First-principles data

1. GaAlPSb (R3m, no. 160), +2% biaxial strain in the (0001) plane: GGA-PBE E(ε) − E(0) 8.095 meV atom⁻¹, mean in-plane stress σ<sub>∥</sub> (positive = tensile) 2.562 GPa
2. TiMo<sub>2</sub>ReTe<sub>8</sub> (P-6m2, no. 187): LDA (remark: doubtful: it includes the strain energy of another functional's geometry) ΔE<sub>f</sub> -0.2 eV/atom